DFT results

PET-OMat-S (machine-learned potential) gives HfZrCN (P4/mmm) an E_form of -1.43 eV/atom.